## Ga3AlN4 (space group P-43m), +1.6% uniaxial strain along [001]
GGA-PBEsol results
V/N: 11.2 Å³/atom

## Zn$_5$S$_3$TeSe (space group P1, no. 1)
SOGGA11 results
V/N: 22.5 Å³/atom

## W$_2$YB$_6$ (space group P6/mmm, no. 191)
r²SCAN results
V/N: 9.6 Å³/atom

## Sn$_2$CdCaP$_4$ (space group I$\bar{4}$, no. 82)
r²SCAN results
V/N: 27.3 Å³/atom